Simulation summary

We ran r2SCAN on Ba3Ag2Ge2Te (space group R-3m) and found that its rms electron velocity at the Fermi level is 3.66 10⁵ m/s and its plasma frequency anisotropy ω_p,mid/ω_p,min is 7.8.
We ran r2SCAN on NiPt2Zn (space group No. 123) and found that its magnetization M is 0.3 μ_B/atom.
We ran r2SCAN+rVV10 on KNa2CuO2 (space group No. 12) and found that its atomic volume is 16 Å3/atom.
When La2TeI2 (space group R-3m) is calculated with r2SCAN+D4, the formation energy per atom is -1.7 eV/atom.
When RbCdSb (space group P213) (temperature: 300) is calculated with Boltzmann equation in r2SCAN, the Tr(κ_L)/3 (r2SCAN, T = 300 K) is 0.68 W/mK.
When Ta2ReTc (space group No. 225) is calculated with r2SCAN, the resistivity ρ at 300 K is 4 μΩ-cm.
When NiO2 (nickel dioxide) (space group No. 166) is calculated with r2SCAN+rVV10, the largest principal effective mass of holes is 8.496 m0, the separation ΔE between the top valence band and the next lower band at the hole band edge is 0.83 eV and the average in-plane hole effective mass is 2.74 m0.
When LiSc2Ir (space group No. 123) is calculated with PBEsol, the atomic volume is 19 Å3/atom.
We ran r2SCAN+rVV10 on Rb2PdSe2 (space group No. 71) (remark: without LO-TO splitting) and found that its highest-frequency Γ mode without LO–TO splitting is 233 cm^-1.
When AgHgAlSe3 (space group No. 20) is calculated with r2SCAN+D4, the electron density-of-states effective mass is 0.18 m0, the minimum energy separation to the next conduction band for states near the CBM is 0.87 eV, the electron effective mass in the lightest direction is 0.16 m0, the electron effective mass in the heaviest direction is 0.23 m0, the interband spacing to the next-higher band at the electron band edge is 0.96 eV and the valence-band DOS effective mass is 5.28 m0.
When Ti2MoP2H2 (space group No. 166) is calculated with r2SCAN, the formation energy per atom is -0.8 eV/atom.
When Rh2FeAl (space group No. 225) is calculated with r2SCAN, the magnetization M is 1.1 μ_B/atom.
We ran r2SCAN, of the electrons alone on Tl2BaSnTe4 (space group No. 121) and found that its optical birefringence is 0.347 and its optical refractive index is 3.300.
We ran PBEsol on BaRhH3 (space group No. 221) and found that its magnetization M is 0.0 μ_B/atom.
We ran r2SCAN on Cs2BrClF2 (space group No. 107) and found that its formation energy per atom is -2.0 eV/atom.
When Cs2Si2Se5 (space group No. 15) is calculated with r2SCAN+rVV10, the atomic volume is 34 Å3/atom.